{"compound": "In2HfTe4", "space_group": "P-3m1, #164", "method": "QSGW", "calculated energy gap [eV]": 0.76}
{"compound": "LaRu2Si", "space_group": "Cmcm, #63", "method": "vdW-DF-cx", "density ρ [g/cm³]": 8.22, "energy above the convex hull of competing phases [meV per atom]": 34, "total DOS at the Fermi energy [per eV per atom]": 0.65}
{"compound": "CoHPO3·H2O", "space_group": "Pca2_1, #29", "method": "r²SCAN+U+rVV10", "formation enthalpy [eV atom⁻¹]": -1.48}
{"compound": "CsNbWO5F2", "space_group": "Pmm2, #25", "method": "r²SCAN+rVV10", "calculated E_g^dir [eV]": 2.38}
{"compound": "Hf4AgHg", "space_group": "P4/mmm, #123", "method": "r²SCAN+rVV10", "density ρ [g/cm³]": 13.67, "energy above the convex hull of competing phases [meV per atom]": 2, "cohesive energy [eV atom⁻¹]": 5.26, "total DOS at the Fermi energy [per eV per atom]": 0.54}
{"compound": "Mn4SiB4", "space_group": "Immm, #71", "method": "DFT (r2SCAN)", "remark": "the magnetic order is undecided", "largest local moment [μB]": 2.22, "saturation magnetic polarisation J_s [T]": 0.68, "modulus of the electron spin polarization P(E_F) [%]": 0.00, "energy by which FM order is favored over the best competing order [meV per magnetic atom]": -10}
{"compound": "Ba8Ru4TaW3O24", "space_group": "Pm-3m, #221", "method": "DFT (r2SCAN)", "density ρ [g/cm³]": 8.22, "energy above the convex hull of competing phases [meV per atom]": 54, "cohesive energy [eV atom⁻¹]": 6.10, "total DOS at the Fermi energy [per eV per atom]": 0.16}
{"compound": "Li2Pb2TeSe2", "space_group": "R-3m", "method": "r²SCAN+rVV10", "formation enthalpy [eV atom⁻¹]": -0.91}
{"compound": "Sc2Te2Se", "space_group": "Fddd, #70", "system": "copper interstitial defect", "method": "r²SCAN+rVV10", "remark": "in a cell of 20 atoms", "effective volume of one added copper atom [Å^3]": -0.7}
{"compound": "GeV2MoO10", "space_group": "P4/n, #85", "method": "r²SCAN+U", "B_0 [GPa]": 35}
{"compound": "ScTaC2", "space_group": "P6_3/mmc, #194", "method": "DFT (r2SCAN)", "formation enthalpy [eV atom⁻¹]": -0.68}
{"compound": "Ag2ZnSiTe4", "space_group": "I-4", "method": "HSE06 with spin-orbit coupling", "offset of the lowest direct bandgap above the fundamental bandgap (HSE06 hybrid functional with spin–orbit interaction) [eV]": 0.00, "spin–orbit lowering of the HSE06 gap E_g [eV]": 0.22}